DFT results

formula & space group & case & functional & remark & result \\
\hline
Al(CH₃)₃/θ-CuAl₂(001) (Al-terminated) & - & - & r2SCAN+rVV10//rev-vdW-DF2 & the same calculation in rev-vdW-DF2 missed its lab check & adsorption energy (negative if bound) -1.14 eV; formation energy (against Al(s), CH4(g) and H2(g)) 1.04 eV \\
freestanding (111)-oriented ZrO₂ thin film 5 cation layers thick, cut from the ferroelectric orthorhombic Pca2_1 phase & - & 1 N on O sites at the positive face and as many added H⁺ at the negative face per 46 Å² cell, polar c axis & PBEsol on r2SCAN+rVV10 geometries & not checked against measurements; sensitive to the arrangement of H & vacuum level at the polarization's positive face minus that at its negative face 0.41 eV \\
vacant O site near the interface of orthorhombic-phase Hf₀.₅Zr₀.₅O₂(100) on amorphous SiO₂ & - & distance to interface 2 = 3.3 Å, in a-SiO₂, Si coordination number 2 & HSE06 & one site in one model; this method missed its lab check; includes rebonding & mass-weighted displacement ΔQ between the charge states (+2/0) 13.4 amu^½ Å \\
reaction Ru(cyclo[C(CH(CH3)2)CHCHC(CH2)CHCH])* → Ru* + cyclo[C(CH(CH3)2)CHCHC(CH2)CHCH]* on Ru(0001) & - & - & rev-vdW-DF2 & this method puts whole depositions too far uphill & reaction energy (each species adsorbed separately) -0.38 eV \\
AlFI₃ adsorbed on the Al-terminated Al₃Ti(110) surface & - & - & rev-vdW-DF2 & - & net Bader charge on the adsorbate -0.86 e; work function change on adsorption (one adsorbate per 1.4 nm²) 0.42 eV; highest harmonic wavenumber of the adsorbate 570 cm-1 \\
reduced-density amorphous InGaZnO₄ (ρ = 5.24 g cm⁻³) & - & In atom (bonded to 6 O; 3.42 Å from the defect) at interstitial H (charge -1; as H on metal; nearest metals Ga at 1.6 Å, In at 2.7 Å, Ga at 2.7 Å, Ga at 2.9 Å and Zn at 2.9 Å) & LAK on r2SCAN geometries & such values missed their lab check, which had only other elements; a learned potential made the glass; usually not the lowest form at this charge; the sign means little, as η is near 1 & quadrupole coupling C_Q of ¹¹⁵In 246 MHz \\
thermal ALD of TaSi₂ on Si-terminated TaSi₂(101̄2) using TaCl₅, SiH₄ and H₂ in sequence & - & doses: 10 Pa for 2 s then 100 Pa for 10 s then 100 Pa for 10 s, with 5 s purges & a mean-field microkinetic model on rev-vdW-DF2 (worse than guessing on published processes) & this model missed its lab check; some by-products' volatility is assumed; saturation is unsure, as dense layers rebuild the surface; self-limited growth & net Si growth per cycle (300 °C) 3.8 atoms/nm²; net Ta growth per cycle (300 °C) 1.9 atoms/nm² \\
interstitial O in amorphous In-Zn oxide (In:Zn = 1:1) & - & at a site where it rests at charge 0 as a peroxide ion, with O bonded to Zn at 2.04 Å, In at 2.19 Å, In at 2.21 Å, and O bonded to Zn at 2.16 Å, In at 2.23 Å & HSE06 & a learned potential made the glass; not checked against measurements, and a related check on crystals missed; the RPA puts such levels lower in energy; one site in one model & transition level below conduction band (0/-2) 0.58 eV \\
monoclinic Ga₂O₃ & - & aluminum–oxygen complex (Al_Ga–Oᵢ), lowest formation energy configuration for each q & DD-r2SCAN & not checked against measurements & relaxation volume (charge 0) 4.9 Å³; slope of the formation energy with tensile biaxial strain in the (001) plane (charge 0) -96 meV/%; slope of the formation energy with tensile strain under uniaxial stress along [100] (charge 0) 17 meV/% \\
bare Mo(110) slab & - & Cl atom (in Cl3Ta; bonded to Ta, and to Mo of the surface) of reacted TaCl5 (split into Cl3Ta (on Mo) and 2 × Cl (on Mo)), coverage = 0.89/nm2 & PBEsol ΔSCF on r2SCAN+rVV10 geometries & its lab check passed, but had no case like this; other products may be lower & core-level Cl 2p3/2 binding energy (from the Fermi level, calibrated to one measured line) 199.38 eV \\
the sublimation 1/2 Ga2(mmp)2Cl4(s) → GaC5Cl2H11O2(g) & - & molecular crystal, space group P21/c, 2 formula units per primitive cell & r2SCAN+rVV10//rev-vdW-DF2 & the same calculation in rev-vdW-DF2 missed its lab check on differences between like compounds & static sublimation energy (no vibrations) 162.8 kJ/mol; sublimation enthalpy at 298 K 156.9 kJ/mol \\
reaction CN* → C* + N* on Mo/Si-terminated tetragonal MoSi2(110) & - & - & r2SCAN+rVV10//rev-vdW-DF2 & the same calculation in rev-vdW-DF2 missed its lab check & activation barrier from the adsorbed reactant 1.53 eV \\
gaseous TaMe3 & - & name: trimethyltantalum & B2GP-PLYP-D3(BJ)//ωB97X-D3(BJ) & a ground state's spin is unsure & electronic energy of the triplet relative to the singlet 0.08 eV \\
one Na atom on free-standing pristine monolayer 1H-NbS2 & - & at the transition state for passing through & rev-vdW-DF2 & - & deformation energy of the sheet 4.89 eV \\
gas-phase DEA channel Fe(CO)(NO)₂ + e⁻ → Fe(CO)(NO) + NO⁻ & - & - & ωB97M-V//ωB97X-D3(BJ) & not checked against measurements; spin-contaminated & thermochemical threshold energy at 0 K 1.72 eV \\
CdI2-type HfS₂ & - & germanium at the sulfur position (GeS) & r2SCAN+rVV10 with HSE06 band edges & a further charge may be stable & highest stable charge 4 e \\
La₅Ni₂Al₃ & No. 63 & r2SCAN-optimized geometry with lattice parameters b < c < a & r2SCAN + spin-orbit coupling & - & mean Fermi velocity 2.13 ×10⁵ m/s \\
gas-phase dissociation HfF4(NHMe2)⁺ (in loosely held pieces) → HfF3(NHMe2) + F⁺ & - & - & ωB97M-V//ωB97X-D3(BJ) & not checked against measurements & dissociation energy at 0 K 15.47 eV \\
SiH₄ on a GaN(101̄0) slab terminated by one NH₂ per top Ga atom and one H per top N atom & - & intact molecule, surface coverage 1.01 nm^-2 & rev-vdW-DF2//r2SCAN+rVV10 & not checked against measurements & adsorption energy (negative if bound) -0.22 eV \\
fragmentation of an isolated BCl(AsH₃) molecule into BCl⁻ and AsH₃ upon electron attachment & - & - & r2SCAN-D4//ωB97X-D3(BJ) & not checked against measurements; the neutral has a lower form & thermochemical threshold energy at 0 K -0.12 eV \\
B-Ta2O5 & C2/c & Br on O's site, on the 4e site with 2 Ta neighbours at a mean 1.91 Å, with the pure elements as reservoirs & HSE06 & not checked against measurements & formation energy with Fermi level in mid gap 3.19 eV; most stable charge with Fermi level in mid gap 1 e; formation energy with Fermi level at valence band top (charge +3) -1.28 eV; formation energy with Fermi level at valence band top (charge +1) 0.81 eV; formation energy with Fermi level at valence band top (charge 0) 5.37 eV \\
aqueous-phase reaction between H₂O₂ and Si(OH)₃(CH₂SiH₃) forming H₂O and Si(OH)₃(OCH₂SiH₃) & - & 1 M undissociated species in pure water, implicit solvent only & PBE0-D3(BJ)/SMD//B3LYP-D4 & checked against only a few measurements & Gibbs energy of reaction at 25 °C -299.4 kJ/mol \\
amorphous InGaO_x (In/Ga = 1/2) & - & Ga atom (bonded to 4 O; 3.41 Å from the defect) at an O vacancy (charge 0; the missing O was bonded to 2 In and 1 Ga; nearest metals Ga at 1.6 Å, In at 1.9 Å, In at 2.4 Å, Ga at 3.0 Å and Ga at 3.4 Å) & r2SCAN & such values missed their lab check; a learned potential made the glass & quadrupole coupling C_Q of ⁷¹Ga 16.3 MHz; field-gradient asymmetry η 0.41 \\
e + SnFCl → Cl + SnF+ + 2e (dissociative ionization, gas phase) & - & - & CCSD(T)//ωB97X-D3(BJ) & not checked against measurements & thermochemical threshold energy at 0 K 11.26 eV \\
gas-phase dissociation GaCl2(dmae)⁺ → GaCl(dmae) + Cl⁺ & - & dmae: 2-dimethylaminoethoxo & ωB97M-V//ωB97X-D3(BJ) & not checked against measurements & dissociation energy at 0 K 8.50 eV \\
the fcc Ir(111) / 7 atomic planes of Ta-terminated WC-type TaN(0001) / fcc Ir(111) junction & - & listed from the bottom up, matched at 16:13:16 surface cells, strained by up to 1.8%, each crystal's close-packed rows turned from the last one's by 14° then 14°, the two leads twinned & r2SCAN + Landauer transport & this method missed its lab check on sharp joins of pure metals; an idealized interface; tunneling, so only an order of magnitude & specific resistance 52.6 fΩ m²; mean electron reflection probability 99.0 %; Landauer conductance per area 0.01884 ×10¹⁵ S/m² \\
the gas-phase dissociative ionization e⁻ + iPrCp → C8H10 (SMILES CC(C)C1=CC=C[C]1) + H⁺ + 2 e⁻ & - & parent molecule: isopropylcyclopentadienyl radical & CCSD(T)//ωB97X-D3(BJ) & not checked against measurements & thermochemical threshold energy at 0 K 18.44 eV \\
(001)-oriented polar orthorhombic Hf₀.₅Zr₀.₅O₂ (space group Pca2_1) between short-circuited titanium-terminated TiN(111) electrodes & - & 8 cation planes thick, ordered alloy, rock-salt TiN strained to fit the film, abrupt single-domain model, polarization counted from cubic fluorite, with 1/6 O added for each outermost cation at its top interface & r2SCAN+rVV10 & not checked against measurements; sensitive to spin & difference between the polarities in the two interfaces' mean electron barrier (polarized up minus down) 0.20 eV \\
two-atom system of uncharged Ti and Nb in free space & - & zero of energy at infinitely separated atoms, lowest electronic state obtained & scalar-relativistic MP2 & not checked against measurements; far from CCSD(T), as second order isn't enough & interaction energy (1.3 Å apart) 18.58 eV; interaction energy (1.4 Å apart) 7.801 eV; interaction energy (1.5 Å apart) 1.706 eV; interaction energy (1.6 Å apart) -2.374 eV \\
otherwise hydrogen-terminated Ge(001) 2x1 surface & - & reaction H2O(g) → OH* + H* (dissociative adsorption) at the two atoms of one dimer (bare Ge and bare Ge), surface cell area 2.56 nm² & HSE06-D3(BJ)//r2SCAN+rVV10 with a ωB97M-V cluster correction & r2SCAN+rVV10 missed its lab check on barriers & activation barrier (from the adsorbed state) 0.92 eV; transition-state energy (relative to the separated reactants) 0.29 eV; reverse barrier 1.71 eV \\
Si & - & gallium–gallium complex (GaSi–GaSi), charge -1, spin 1/2, about D3d symmetry, nucleus: Si with 4 Si at 2.35 to 2.36 Å, 7.61 Å from the atom with the most spin, mean of 6 alike & DD-PBE0 on HSE06 geometries & the isotropic part lacks core polarization & isotropic ²⁹Si hyperfine coupling a -2.42 MHz; axial ²⁹Si hyperfine coupling b (A∥ = a + 2b) -1.01 MHz \\
amorphous Al₂O₃ with 7.2 OH/nm² & - & reaction MoCl5 → MoCl4* + Cl* at a full inhibitor layer of butylphosphonic acid (bound by BuPO3H2 + OH* → PC4H10O3* + H2O; 5.4 per nm²), 1.11 nm² surface unit cell & optB88-vdW//r2SCAN+rVV10 & not checked against measurements; from a constrained structure, not a true saddle; one patch of a glass that a learned potential made; the reference layer relaxed to a lower form; the slab has a lower form & transition-state energy (relative to the separated reactants) 9.20 eV; activation barrier (from the adsorbed state) 9.89 eV; shift of the transition-state energy by the inhibitor (inhibited less uninhibited surface, each at its best site) 10.78 eV \\